DFT results

GGA-PBEsol predicts that a neutral Sr vacancy defect in Sr2Pd4GeAs3 [No. 115] (30-atom simulation cell, with respect to the elemental phases) has a formation energy E_f of 3.9 eV.